DFT results

crystal  symmetry  functional  r2SCAN E$_{g}$ w/ SOC [eV]
C$_{4}$H$_{16}$Cl$_{6}$N$_{2}$Ti  Pnnm  r²SCAN + SOC  2.54
Nb$_{5}$YK$_{2}$O$_{15}$  Cmmm  r²SCAN + SOC  2.16